DFT results

## pristine Co(0001), ordered monolayer of the phosphonic acid C8H19O3P (R-PO(OH)2 → RPO3H* + ½ H2, R = octyl), molecular coverage 4.76 nm⁻², 1 per periodic cell
BEEF-vdW on rev-vdW-DF2 geometries results
remark: not checked against measurements; uncertain by about 0.2 μB
ΔM_spin of the FM slab upon adsorption: 0.0 μB per molecule